DFT results

[r2SCAN] In2O3 in the amorphous phase, O atom (bonded to 3 In; 3.97 Å from the defect) at interstitial H (charge -1; as H on metal; nearest metals In at 1.8 Å, In at 2.0 Å, In at 3.1 Å, In at 3.4 Å and In at 3.4 Å) (remark: not checked against measurements; a learned potential made the glass; usually not the lowest form at this charge; includes a lasting rearrangement of the glass; without the cell's charged background, about 0.2 eV higher per unit of positive charge; with the core hole its sign may differ): O 1s XPS binding energy shift (initial-state approximation) referenced to the mean of all O sites in the defect-free film = -0.34 eV, initial-state O 1s core-level binding energy shift relative to the same atom in the defect-free structure = -0.14 eV
[r²SCAN + a Boltzmann size-effect model] FeB-type HfSi (Pnma), (011) top surface, current along [01-1], single crystal with fully diffuse surfaces (remark: not checked against measurements; its bulk resistivity comes from a calculation that missed its lab check): 295 K resistivity of a 5 nm-thick film = 49.2 μΩ·cm, 295 K resistivity of a 10 nm-thick film = 34.4 μΩ·cm, 295 K resistivity of a 20 nm-thick film = 26.1 μΩ·cm
[PBE0-D3(BJ)/SMD//B3LYP-D4 with no outer waters] aqueous conversion of [VO2F2]⁻ (tetrahedral, singlet) to [VO2F2(H2O)]⁻ (trigonal bipyramidal, singlet), water gained or lost referenced to the liquid (remark: not checked against measurements): Gibbs energy change under standard-state conditions at 25 °C = 30.9 kJ mol⁻¹
[rev-vdW-DF2 with HSE06 band edges] alpha-As2Te3 (C2/m), C on As's site, on the 4i site with 3 Te neighbours at a mean 2.67 Å, with the pure elements as reservoirs (remark: a lower state may be missing; not checked against measurements): energy of defect formation with the Fermi level at the gap centre = 3.55 eV, preferred defect charge q with the electron chemical potential at mid-gap = 1 e
[PBE0-D3(BJ)/SMD//B3LYP-D4] reaction of HF with the Si(OH)2O(SiH2O) ring (a cluster representing strained SiO2) in water that breaks the Si–O bond of Si(OH)2-O, 3 extra explicit H2O, [etchant] = 1 M, associative pathway (remark: this method missed its lab check; in ωB97M-V/SMD it lies below a neighboring minimum, so is no barrier from that side): G_rel of transition state 2 (H transfer and Si–O bond rupture, 25 °C, zero at the isolated reactants) = -28.0 kJ mol⁻¹
[transition-state theory on rev-vdW-DF2//r²SCAN+rVV10 (no better than guessing on published processes)] adsorbate-free Ru(0001) versus β-phase Si3N4(0001) with coverages of 6.0 OH nm⁻² and 6.0 NH nm⁻², initial uptake of tricarbonyl(trimethylenemethane)ruthenium after the inhibitor acetic acid (100 Pa; a full layer wherever it stays), gas-phase precursor at a pressure of 10 Pa (remark: this method missed its lab check on sticking probabilities; first steps on ideal surfaces, not a film's selectivity; the limits are for a further step that takes 1 s or no time; the slab has a lower form; this approach missed its lab check on selectivity; uptake on Ru(0001) is rough; uptake on hydroxylated Si3N4 may be too low): log₁₀ of uptake rate on Ru(0001) over hydroxylated Si3N4 (lower limit, 250 °C) = -12.1, log₁₀ of uptake rate on Ru(0001) over hydroxylated Si3N4 (lower limit, 350 °C) = -10.2, upper limit of log10(uptake rate on Ru(0001) / uptake rate on hydroxylated Si3N4) at 250 °C = -9.6, upper limit of log10(uptake rate on Ru(0001) / uptake rate on hydroxylated Si3N4) at 350 °C = -7.2
[CCSD(T)//ωB97X-D3(BJ)] unimolecular decomposition of CoCl2(NH3)(g) to CoCl(NH3)(g) and Cl(g) (remark: not checked against measurements): BDE at 0 K = 3.66 eV
[PBEsol ΔSCF on r²SCAN+rVV10 geometries] clean monoclinic HfO2(-111) slab, F atom (in F5Mo; bonded to Mo, and to Hf of the surface; one of 2 alike) of reacted MoF6 (split into F5Mo (on Hf and O) and F (on Hf)), 0.76 nm⁻² coverage (remark: not checked against measurements; other products may be lower): F 1s core-level shift (CLS) from the line of F bound to Mo in gas-phase MoF6 = -2.45 eV
[transition-state theory on r²SCAN+rVV10 (no better than guessing on published processes)] clean Ru(0001) vs. amorphous TiO2 with 4.1 OH/nm², initial uptake of (1,3-cyclohexadiene)(p-cymene)ruthenium with no inhibitor, gas-phase precursor at a pressure of 10 Pa (remark: this method missed its lab check on sticking probabilities; first steps on ideal surfaces, not a film's selectivity; one patch of a glass that a learned potential made; the limits are for a further step that takes 1 s or no time; this approach missed its lab check on selectivity; uptake on Ru(0001) may be too high; uptake on TiO2 may be too low): minimum log10 ratio of the uptake rate on Ru(0001) to that on TiO2 at 250 °C = 0.0, minimum log10 ratio of the uptake rate on Ru(0001) to that on TiO2 at 350 °C = 0.3, upper bound of log_10(r_Ru(0001)/r_TiO2), r = uptake rate, at 250 °C = 4.4, upper bound of log_10(r_Ru(0001)/r_TiO2), r = uptake rate, at 350 °C = 6.9
[LDA] monoclinic Hf0.5Zr0.5O2, space group P21/c, doped with calcium (3.12% of cation sites) and containing 1.56% compensating oxygen vacancies, epitaxial constraint: polar phase (001), biaxial strain -2%, orientation of lowest energy for this phase, 1 SQS, Zr16Hf15CaO63 (remark: not checked against measurements): energy relative to the polar orthorhombic Pca2_1 film = -22.8 meV per formula unit
[HSE06 on r²SCAN geometries] low-density amorphous InGaZnO4 (4.75 g/cm³), Zn atom (neighbours O at 1.85, 1.86 and 2.00 Å; nearest metal Ga at 3.13 Å; 4.3 Å from the defect) at interstitial H (charge 0; as H on metal; nearest metals In at 1.8 Å, Ga at 3.0 Å, Ga at 3.6 Å, Zn at 3.6 Å and Zn at 4.3 Å) (remark: a learned potential made the glass; the structure isn't a minimum in HSE06; this form is never the stable one in HSE06): integrated s spin density within the atom's PAW sphere = -0.003 electrons, atomic p spin population (PAW sphere) = 0.003 electrons, atomic d spin population ρd within the PAW radius = 0.010 electrons
[ωB97M-V with measured sublimation enthalpies and rev-vdW-DF2's formation energy of the solid] reaction Ti(CH3CH(CH3)O)4(g) + 6 Al(CH3)2Cl(g) → Al3Ti(s) + 3 Al(CH3)Cl2(g) + 4 CH3CHCH2(g) + 4 CO(g) + 8 H2(g) + 5 CH3(g) (remark: this method missed its lab check): ΔHr at 298 K = 20.43 eV
[r²SCAN-D4//PBE0-D3(BJ)] the gas-phase reaction Ru(EtCp)Me(CO)2 → Ru(EtCp)Me(CO) + CO (remark: this method missed its lab check): bond dissociation enthalpy (BDE) at 298 K = 230.8 kJ mol⁻¹
[harmonic transition-state theory on rev-vdW-DF2] the reaction Al(CH3CH(CH2)CH3)(Cp)* → Al(Cp)* + CH3CH(CH2)CH3* on Al/Ir-terminated IrAl(110) (remark: this method missed its lab check on barriers; no saddle, as the path falls straight to the products): log10(k1/s⁻¹), forward step, T = 200 °C = 0.3, log10(k1/s⁻¹), forward step, T = 300 °C = 2.7, log10(k1/s⁻¹), forward step, T = 400 °C = 4.3, log10 of the reverse rate constant in s⁻¹ at 300 °C, per site at unit coverages = 4.0
[RPBE//rev-vdW-DF2] Al(N(CH3)2)2(acac) adsorbed on Al-terminated RuAl(100), acac: acetylacetonate (remark: the same calculation in rev-vdW-DF2 missed its lab check): adsorption energy (negative values indicate binding) = -1.14 eV, formation energy relative to Al(s), CH4(g), H2O(g), NH3(g) and H2(g) = 7.73 eV
[r²SCAN-D4//ωB97X-D3(BJ)] the gas-phase dissociation ZnMeBr → ZnBr + CH3 (remark: not checked against measurements): BDE at 0 K = 2.94 eV
[scalar-relativistic Hartree-Fock] an isolated pair of neutral Co and Ni atoms, lowest electronic state found, spin-unrestricted (remark: unlike r2SCAN's): 2M_S at R = 1.3 Å = 5, 2M_S at R = 1.4 Å = 5, 2M_S at R = 1.5 Å = 5, 2M_S at R = 1.6 Å = 5, 2M_S at R = 1.8 Å = 5, 2M_S at R = 2 Å = 5
[r²SCAN on HSE06 geometries] MgO (magnesium monoxide), complex of a missing Mg atom and interstitial H, charge +1, spin 1, about Cs symmetry, nucleus: O with 6 Mg at 2.08 to 2.14 Å, 2.94 Å from the atom with the most spin, mean of 4 alike (remark: HSE06, which gave the structure, may spread the hole too far; in a test radical the isotropic part was over 25% off the all-electron value): Fermi contact hyperfine coupling a_iso of ¹⁷O = -1.93 MHz, ¹⁷O dipolar hyperfine coupling T (A∥ = a_iso + 2T) = -3.04 MHz
[LDA] polar Pca2₁ phase of ZrO2 with 6.25 cat.% Ga and compensating vacancies on 1.56% of O sites, no applied stress, one quasirandom Zr30Ga2O63 supercell, lowest-energy route found for polarity inversion of 32 f.u., path unconstrained (remark: not checked against measurements): ferroelectric switching barrier = 26.4 meV per formula unit
[dielectric-dependent range-separated hybrid r²SCAN] one Au adatom on the Se-terminated face of free-standing Janus MoSSe monolayer (2H phase): favored charge state with the Fermi energy at the gap centre = 0.00 e, most positive stable charge state = 1 e, most negative stable charge state = -1 e
[r2SCAN] the asymmetric 61.9° grain boundary (1 -5 5)/(-7 -1 1) (Σ17) in L12 Al3Sc (remark: may depend on the cell's size): interfacial excess volume per unit area = 0.32 angstrom, minimum Al–Al separation = 2.66 angstrom, minimum Al-Sc distance = 2.73 angstrom, minimum Sc–Sc separation = 3.65 angstrom
[HSE06 on r²SCAN geometries] amorphous TeO2 with one added Al atom, q = +3, EF = Eg/2 above the VBM, average of the lowest-energy sites of all cells (remark: not checked against measurements; a learned potential made the glass): solution energy relative to a free aluminum atom = -9.05 eV
[r²SCAN+rVV10] acetylacetone (enol) adsorbed on bare Si0.5Ge0.5(100), with buckled dimers (p(2×2)), coverage 0.82 per nm², intact (remark: one random arrangement of the alloy): net Bader charge of the adsorbate = -1.05 e, ΔE_vac on adsorption = -0.41 eV
[r²SCAN+rVV10] Mo(110) with 3.6 I per nm² on its terrace, etch step *MoI3 + *I → MoI4(g) (the Mo is an adatom, and takes I from the terrace), 1.12 nm² cell (remark: not checked against measurements; the open-shell product is less sure): overall activation barrier including product desorption (maximum energy increase from any state to a subsequent one) = 6.98 eV